First-principles data

[r2SCAN] amorphous InGaZnO4 of low density (5.24 g/cm³), O atom (neighbours Zn at 1.92 Å (which has 3 O), Zn at 2.07 Å (5 O), In at 2.15 Å (5 O), In at 2.18 Å (4 O); 2.98 Å from the defect) at interstitial H (charge -1; as H on metal; nearest metals In at 1.7 Å, Ga at 3.1 Å, Ga at 3.5 Å, Zn at 3.7 Å and Ga at 3.7 Å) (remark: such values missed their lab check; a learned potential made the glass; usually not the lowest form at this charge): ¹⁷O quadrupolar coupling constant C_Q = -3.60 MHz, asymmetry parameter η of the electric field gradient tensor = 0.10
[PBEsol ΔSCF on r2SCAN+rVV10 geometries] (101) surface of α-cristobalite SiO2 with a single-silanol density of 4.9 nm⁻², Si atom (in C4H12NSi; bonded to 2 H and N, and to O of the surface) of the adsorbed product of the step O-H* + SiH2(NHtBu)2 → O-SiH2(NHtBu)* + tBuNH2, coverage 0.61 per nm² (remark: its lab check passed, but had no case like this; the product may have lower forms): E_B(Si 2p3/2) (adsorbate-free surface E_vac = 0, calibrated to one experimental line) = 107.28 eV, Si 2p3/2 binding energy shift relative to the substrate peak = -1.13 eV